DFT results

DFT-HSE06 predicts that substitutional antimony on the gallium site in gallium mononitride (GaN) (charge +1, spin 1/2, about C3v symmetry, nucleus: Ga with 4 N at 1.94 to 1.98 Å, 7.34 Å from the atom with the most spin) has a nuclear quadrupole coupling constant (NQCC) of gallium-69 of 8.92 MHz, an electric field gradient asymmetry parameter of 0.00 and a net spin within the atom's Voronoi cell of 0.001 electrons. DD-PBE0 on HSE06 geometries predicts that Ge on Ga's site next to a vacancy of Ga in β-Ga2O3 (C2/m) (charge 0, spin 1, on the Ga site with 4 O at a mean 1.84 Å and the Ga site with 4 O at a mean 1.84 Å, about C2h symmetry, nucleus: Ga with 6 O at 1.92 to 2.08 Å, 1.98 Å from the atom with the most spin, mean of 4 alike) has a nuclear quadrupole coupling constant (NQCC) of gallium-69 of 11.6 MHz and a net spin within the atom's Voronoi cell of -0.006 electrons. DD-PBE0 on HSE06 geometries gives a defect pair of an oxygen self-interstitial and substitutional hafnium on the indium site in indium gallium zinc oxide (InGaZnO4) (P2/m, No. 10) (Ga and Zn ordered in rows, charge +2, spin 1/2, on the In site with 6 O at a mean 2.19 Å, about Cs symmetry, nucleus: Ga with 5 O at 1.86 to 2.22 Å, 2.22 Å from the atom with the most spin) a nuclear quadrupole coupling constant (NQCC) of gallium-69 of 23.7 MHz and a net spin within the atom's Voronoi cell of -0.001 electrons.